DFT results

Calculations on CdRh₂Si (space group P4/mmm, No. 123) with r²SCAN yield a G of 76 GPa and a tensile modulus of 200 GPa.

With r²SCAN, we obtain for AuSi (space group Cmcm, No. 63) a G of 29 GPa and a tensile modulus of 76 GPa.

With r²SCAN, we obtain for Ni₃MnZrSc (space group R3m, No. 160) a G of 76 GPa and a tensile modulus of 194 GPa.

Calculations on Nb₃ZrC₄ (space group Pm3̄m, No. 221) with r²SCAN yield a G of 207 GPa and a tensile modulus of 502 GPa.

With r2SCAN+rVV10, we obtain for Cd₂HgTe₃ (space group Cc, No. 9) a G of 13 GPa and a tensile modulus of 37 GPa.

With r²SCAN, we obtain for InZnPS (space group R3m, No. 160) a G of 32 GPa and a tensile modulus of 84 GPa.

With r2SCAN+rVV10, we obtain for CdCaSe₂ (space group P4̄m2, No. 115) a G of 6 GPa and a tensile modulus of 18 GPa.

With r²SCAN, we obtain for GaPd₃Sc₂ (space group P3̄m1, No. 164) a G of 15 GPa and a tensile modulus of 43 GPa.

Calculations on MgCa₂Sr₂ (space group I4/mmm, No. 139) with r2SCAN+rVV10 yield a G of 7 GPa and a tensile modulus of 19 GPa.

With r2SCAN+rVV10, we obtain for Ba4ZrAs4 (space group P-43n) a G of 18 GPa and a tensile modulus of 47 GPa.

Calculations on TiSc₂N₃ (space group P3̄m1, No. 164) with r²SCAN yield a G of 187 GPa and a tensile modulus of 445 GPa.

With r²SCAN, we obtain for ZrNF (space group P2₁/c, No. 14) a G of 66 GPa and a tensile modulus of 173 GPa.

With r²SCAN, we obtain for Ba3Au3Zn (space group Imm2) a G of 14 GPa and a tensile modulus of 37 GPa.

With r²SCAN, we obtain for IrScAs (space group P6̄2m, No. 189) a G of 77 GPa and a tensile modulus of 201 GPa.

With r²SCAN, we obtain for Ni₆NbSc (space group Pmm2, No. 25) a G of 75 GPa and a tensile modulus of 200 GPa.

With r²SCAN, we obtain for Cu2CdSnTe4 (space group I-42m) a G of 21 GPa and a tensile modulus of 54 GPa.